Calculated properties

Calculations on Sr2MgZnF8 [P4/mmm] (2 + 2 superlattice) with DFT-PBEsol yield a volumetric mass density of 4.445 g/cc, a mean nearest-neighbour distance of 2.273 angstrom, an a-axis lattice constant of 3.761 angstrom, a cell length c of 22.02 angstrom, an average nearest-neighbor distance around Mg (CN = 8) of 2.243 angstrom and an average nearest-neighbor distance around Zn (CN = 8) of 2.244 angstrom. Calculations on orthorhombic LuSbPNF2 [Pmm2] (1 + 1 superlattice) with DFT-PBE yield a volumetric mass density of 6.298 g/cc, a mean nearest-neighbour distance of 2.180 angstrom, an a-axis lattice constant of 3.749 angstrom, a unit-cell parameter b of 3.900 angstrom, a cell length c of 6.848 angstrom and an average nearest-neighbor distance around N (CN = 2) of 2.161 angstrom. With DFT-PBEsol, we obtain for orthorhombic FeCoPtNi [Pmmm] a volumetric mass density of 12.84 g/cc, a mean nearest-neighbour distance of 2.543 angstrom, an a-axis lattice constant of 3.583 angstrom, a unit-cell parameter b of 3.609 angstrom, a cell length c of 3.685 angstrom and an average nearest-neighbor distance around Pt (CN = 12) of 2.564 angstrom. Calculations on WMoSe2Te2 [P3m1] with PBE+D3(BJ) yield a volumetric mass density of 8.771 g/cc, a mean nearest-neighbour distance of 2.599 angstrom, an a-axis lattice constant of 3.387 angstrom, a cell length c of 13.21 angstrom and an average nearest-neighbor distance around Se (CN = 3) of 2.541 angstrom. Calculations on monoclinic Ag2Cu2NiPdSn2 [Pm] (2 + 2 superlattice) with DFT-PBEsol yield a volumetric mass density of 10.09 g/cc, a mean nearest-neighbour distance of 2.696 angstrom, an a-axis lattice constant of 5.531 angstrom, a unit-cell parameter b of 4.462 angstrom, a cell length c of 9.940 angstrom and a lattice parameter β (conventional cell) of 90.66 deg. Calculations on rhombohedral CuTaO3 [R-3c] with DFT (LDA) yield a volumetric mass density of 9.068 g/cc, a mean nearest-neighbour distance of 1.951 angstrom, an a-axis lattice constant of 5.124 angstrom, a cell length c of 14.13 angstrom and an average nearest-neighbor distance around Ta (CN = 6) of 1.990 angstrom. Calculations on orthorhombic MnPtTeSe [Pmma] (1 + 1 superlattice) with DFT-PBEsol (remark: not the ground state) yield a volumetric mass density of 9.660 g/cc, a mean nearest-neighbour distance of 2.609 angstrom, an a-axis lattice constant of 5.501 angstrom, a unit-cell parameter b of 3.733 angstrom, a cell length c of 7.643 angstrom and an average nearest-neighbor distance around Te (CN = 6) of 2.732 angstrom. With DFT-PBE, we obtain for monoclinic Hf2Zr2H7O [Pm] (2 + 2 superlattice) a volumetric mass density of 8.286 g/cc, a mean nearest-neighbour distance of 2.074 angstrom, an a-axis lattice constant of 4.833 angstrom, a unit-cell parameter b of 6.832 angstrom, a cell length c of 6.828 angstrom and a lattice parameter β (conventional cell) of 90.05 deg.